S3 Se1 Ti1 Zr1 in Amm2 / PBEsol (remark: doubtful: the cell and its end members may not have kept one structure) / energy of mixing ΔE_mix (reference states: ZrTiS4 and ZrTiSe4, both in space group Cmmm) -2.254 meV/atom
S1 Se3 Ti1 Zr1 in Amm2 / PBEsol (remark: doubtful: the cell and its end members may not have kept one structure) / energy of mixing ΔE_mix (reference states: ZrTiS4 and ZrTiSe4, both in space group Cmmm) 1.962 meV/atom